crystal; space group; system; functional; remark; result
β-Ga2O3; C2/m; interstitial H next to interstitial O, net spin 1 μB at charge +2 and 0 μB at charge +1; HISS; "the pair isn't bound at some charges; the host also self-traps holes; such values missed their lab check"; vertical photoionisation energy for hole release from charge state +2 3.29 eV
monoclinic hafnia; #14; Mg_Hf-Ti_Hf, total magnetic moment 1 μB for q = -1 and 0 μB for q = -2; HSE06; "one charge is never the lowest (negative U); the host also self-traps holes; such energies were too low in their lab check"; vertical photoionisation energy for hole release from charge state -1 2.45 eV